Calculations on As_Si at the (113) twin boundary in C54 TiSi2 (1 solute atom per 0.72 nm², axes chosen with a < b < c) with DFT (r2SCAN) (remark: not checked against measurements) yield a segregation energy from a substitutional site in bulk TiSi2 (negative if bound) (most stable site) of -0.20 eV.